Simulation summary

- stepped H-terminated 4H-SiC(000$\bar{1}$) surface with bilayer-high steps, reaction AlCH3(g) + H* → AlH(CH3)* (insertion in a surface bond) at a surface Si atom at a step's edge, 2.62 nm² cell: r2SCAN+rVV10 Bader charge of the reacting Si atom at the transition state 2.06 e, Bader charge of the reacting H atom at the transition state -0.71 e, Bader charge of the reacting Al atom at the transition state 1.51 e
- hydroxylated α-cristobalite SiO$_{2}$(101) surface with a single-silanol density of 4.9 OH/nm², etch step (*O)2SiF2 + CF2(g) → (*O)SiF2-CF2-*O (CF2 inserting into the Si-O back bond; once the site has reacted with 1 HF), 1.63 nm² cell: r2SCAN+rVV10 Bader charge of the reacting Si atom at the transition state 3.35 e, Bader charge of the reacting O atom at the transition state -1.44 e, Bader charge of the reacting C atom at the transition state 1.15 e
- amorphous WO3 with 4.1 OH per nm² (a model of tungsten's native oxide), reaction O-[C4H13NSi]* + MoO2Cl2 → O-MoOCl2(O[C4H13NSi])* at a full inhibitor layer of bis(dimethylamino)dimethylsilane (bound by SiMe2(NMe2)2 + 2 H* → SiC4H13N* + C2H7N; 2.0 per nm²), less one molecule per cell,, 1.46 nm² cell: r2SCAN+rVV10 (remark: one patch of a glass that a learned potential made) Bader charge of the reacting Si atom at the transition state 3.05 e, Bader charge of the reacting Mo atom at the transition state 2.64 e
- β-Si3N4(0001) with 6.0 NH2 and 6.0 NH per nm², etch step (*N)2(*NH)Si(NH2) + HBr(g) → (*N)2(*NH)SiBr + NH3(g) (HBr replacing NH2), 1.50 nm² cell: r2SCAN+rVV10 (remark: the saddle covers only a later part of the step) Bader charge of the reacting Si atom at the transition state 2.97 e, Bader charge of the reacting N atom at the transition state -1.13 e, Bader charge of the reacting Br atom at the transition state -0.69 e, Bader charge of the reacting H atom at the transition state 0.39 e